First-principles data

PBE0-D3(BJ)//ωB97X-D3(BJ) predicts that the gas-phase reaction HfI4 + cyclo[NHSiH2NHSiH2] → Hf(cyclo[NSiH2NHSiH2])I3 + HI (second reactant: a molecular model of a silazane ring of two Si; surface modeled: silicon nitride) (remark: not checked against measurements; a structure keeps a stray imaginary mode) has a Δ‡H at 298 K (singlet PES, referenced to separated reactants) of 30.6 kJ/mol.
PBE0-D3(BJ)//ωB97X-D3(BJ) predicts that the reaction SOF₃(g) + e⁻ → SF₃⁺(g) + O(g) + 2e⁻ (remark: not checked against measurements) has a 0 K thermochemical threshold energy of 12.46 eV.
GGA-PBEsol predicts that Pca2₁ HfO₂ with 6.25% La on cation sites and 3.12% F on anion sites (stress-free, one SQS (Hf₃₀La₂O₆₂F₂), homogeneous switching, polar layers become spacers and spacers become polar) (remark: the same calculation in r2SCAN+rVV10 missed its lab check; real films switch at far lower fields) has an ideal coercive field from the steepest point of the switching energy profile, forward of 13.7 MV/cm and an intrinsic coercive field from the maximum slope of the switching path, backward of 9.1 MV/cm.
DD-r²SCAN + one-dimensional multiphonon theory with HSE06 coupling gives Hg replacing Si (Hg_Si) in β-trisilicon tetranitride (M_tot = 1 μ_B at q = -1, M_tot = 0 μ_B at q = -2) (remark: from an extrapolated curve; other routes probably dominate; such values missed their lab check badly, and real capture can be far faster) a direct multiphonon hole capture cross-section at 300 K, charge state -2 of 5e-20 cm².
r²SCAN ΔSCF predicts that Zr on Si's site next to a vacancy of O in α-quartz SiO2 (P3221) (charge +2, atom: O with 3 Si at 1.77 to 1.84 Å, 1.8 Å from the defect) (remark: such values missed their lab check; an unsure alignment) has an O 1s core-level shift (CLS) referenced to the ideal bulk crystal of 3.41 eV and an O 1s BE shift due to initial-state effects, relative to the perfect lattice of 3.83 eV.
r²SCAN gives Cu_Al at the NiAl(110)/α-quartz SiO₂(0001) coincidence interface with O-terminated SiO₂ (1 solute per 1.74 nm², 15:8 surface unit cell match, twist angle 30°, SiO₂ strain 2.9% and 0.8%) (remark: not checked against measurements; an idealized interface, with no sites tried inside the SiO2; the partner has distorted) an E_seg,min (from a substitutional site in bulk NiAl, negative if bound) of -0.16 eV.
RPBE gives Ag at the Mo(110)/TiN(111) coincidence interface with Ti-terminated TiN (1 solute per 0.98 nm², 14:13 surface unit cell match, twist angle 0.8°, TiN strain 0.2% and -2.7%) (remark: the same calculation in r2SCAN missed its lab check; an idealized interface, with no sites tried inside the TiN) a ΔW_sep per solute atom (Rice-Wang), solute on the TiN fracture surface, negative for embrittlement of -1.70 eV.
LC-ωPBE-D3(BJ)/SMD//B3LYP-D4 with no outer waters predicts that the aqueous conversion of [Zr(C2O4)2(H2O)4] (square antiprismatic, singlet, ligand bound by 4 carboxyl O) to [Zr(C2O4)2(H2O)3] (capped octahedral, singlet, ligand bound by 4 carboxyl O) (balanced by liquid water; ligand, in any protonation state: oxalate) (remark: not checked against measurements) has a change in standard Gibbs free energy at 25 °C of 6.0 kJ/mol.
HSE06 on r²SCAN geometries predicts that an O atom (of a hydroxyl; neighbours Zn at 1.97 Å (which has 4 O), Zn at 2.10 Å (5 O), In at 2.18 Å (6 O); H at 0.993 Å; 0.99 Å from the defect) at interstitial H (charge -1; as a hydroxyl; nearest metals Zn at 2.4 Å, Zn at 2.5 Å, Zn at 2.6 Å, In at 2.6 Å and Ga at 2.8 Å) in amorphous InGaZnO4 (remark: such values missed their lab check; a learned potential made the glass; it may ionize in a larger cell; metals trap two of the electrons, and in HSE06 such forms are almost never as stable as charge +1) has an oxygen-17 quadrupolar coupling C_Q of -4.47 MHz and an electric field gradient asymmetry parameter of 0.28.
optB88-vdW//rev-vdW-DF2 gives atomic Ir adsorbed on Ir(211) precovered with 16.4 B per nm² (1.09 nm² cell) (remark: the same calculation in rev-vdW-DF2 missed its lab check on clean surfaces; the surface itself rearranges; an adsorbed state may be short-lived) a formation energy with solid elemental Ir as reference of -0.13 eV and an adsorption energy relative to that on the clean surface (positive = destabilized) of -0.62 eV.
HSE06 ΔSCF on r²SCAN+rVV10 geometries predicts that a surface Zr atom (bonded to 7 O, and to O of the adsorbate; 1.2 Å below the adsorbate-free surface's top heavy atom) beside the adsorbed product of the step OH* + MeSO3H → O3SMe* + H2O on hydroxylated monoclinic ZrO₂(1̄11) surface (4.5 bridging OH/nm²) (adsorbed at an areal density of 0.75/nm²) (remark: its lab check passed, but had no case like this; the product may have lower forms; less sure for a transition metal in a compound) has a XPS chemical shift of Zr 3d5/2 from the substrate component of 0.48 eV.
optB88-vdW//rev-vdW-DF2 gives OC(O)CC(O)CF₂O* → OC(O)CC(O)CFO* + F* on Cu(111) (remark: not checked against measurements) a ΔE_rxn (species adsorbed separately) of -0.63 eV.